Computed values

At the DFT (r2SCAN) level, Sc2PtIn [Fm-3m] shows a bulk modulus of 109 GPa.